Computed values

C8H20AsLiO4 (space group C2/c) | r²SCAN+D3(BJ) | computed bandgap: 0.66 eV
C5H5Cl3Ti (space group P21/m), at 1.5 gigapascals | DD-RSH-CAM | computed bandgap: 5.36 eV